Simulation summary

## ReO3-type tungsten(VI) oxide, at 5 GPa
MN12-SX results
calculated electronic band gap: 2.0 eV
measured: WO3 (P21/c) at ambient pressure: band gap 2.8 eV (approximate)

## PbLaFeSnO6 (space group Pc)
CAM-B3LYP results
remark: not the ground state
calculated electronic band gap: 5.7 eV

## Co5Ni3Pt2 intermetallic (space group Amm2, No. 38)
OFR2 results
calculated electronic band gap: 0.0 eV

## C1b MnNiSb, +2.25% biaxial strain in the (001) plane, other dimensions held
r2SCAN meta-GGA results
calculated electronic band gap: 0.0 eV
measured: unstrained MnNiSb (C1_b half-Heusler, F-43m): band gap 0 eV (metallic, no gap)

## Ni4Au2Ag3 intermetallic (space group C2/m, No. 12), on the lattice of Pd4Au2Ag3
HSE06 hybrid DFT results
remark: doubtful: the cell isn't fully relaxed
calculated electronic band gap: 0.0 eV

## CdCu2S3SiTe (space group Cm, No. 8)
PBEsol+D3(BJ) results
calculated electronic band gap: 0.8 eV

## Cu2GeSe4Sr (space group P3221, No. 154)
DFT (PBEsol) results
calculated electronic band gap: 0.5 eV

## Co2Ga2Se5 (cobalt gallium selenide) (space group P-3m1, No. 164)
r2SCAN+rVV10 results
calculated electronic band gap: 0.0 eV

## Y4Sb3Bi (space group Fmmm)
HSE06 hybrid DFT results
calculated electronic band gap: 0.0 eV

## α-oxygen, at 3 GPa
HSE06+D3 results
calculated electronic band gap: 3.6 eV

## ZrNi2Al5 intermetallic (space group I4/mmm, No. 139)
SCAN results
calculated electronic band gap: 0.0 eV

## F (fluorine) (space group R-3m, No. 166)
HSE06+D3 results
remark: doubtful: two programs disagree under rVV10
calculated electronic band gap: 6.1 eV

## B4CCl6O (space group R3m, No. 160), at 0.5 GPa
BEEF-vdW results
calculated electronic band gap: 4.2 eV

## CrO (space group P42/mmc), -2.4% biaxial strain in the (001) plane, other dimensions held
HSE06 hybrid DFT results
calculated electronic band gap: 3.0 eV

## C6H8FNSe2 (space group P41, No. 76)
rVV10 results
calculated electronic band gap: 2.5 eV

## VWO5 (vanadium tungsten oxide) (space group C2/c, No. 15)
HSE06 hybrid DFT results
calculated electronic band gap: 0.0 eV

## V2MoSi2 (vanadium molybdenum silicide) (space group P4/mbm, No. 127), on the lattice of Ta2MoSi2
HSE06 hybrid DFT results
calculated electronic band gap: 0.0 eV

## Hg2Sn2STe3 (space group Pmmm)
TASK results
calculated electronic band gap: 0.0 eV

## Ca3PbH2 (calcium lead hydride) (space group Cmcm, No. 63)
HISS results
calculated electronic band gap: 0.7 eV

## TaMo2Te6 (tantalum molybdenum telluride) (space group P-6m2, No. 187)
vdW-DF3-opt1 results
calculated electronic band gap: 0.0 eV

## La2Fe17 intermetallic (space group R-3m, No. 166), +2% biaxial strain in the (0001) plane, other dimensions held
DFT (PBEsol) results
calculated electronic band gap: 0.0 eV

## NiAl3 (nickel trialuminide) (space group Pmmm, No. 47)
HSE06 hybrid DFT results
calculated electronic band gap: 0.0 eV
measured: NiAl3 (Pnma): band gap 0 eV (metallic, no gap)

## SnHg3S4 (space group I-42m)
HSE06 hybrid DFT results
calculated electronic band gap: 1.2 eV

## Ni4Sn3Bi (space group Cm)
WC results
calculated electronic band gap: 0.0 eV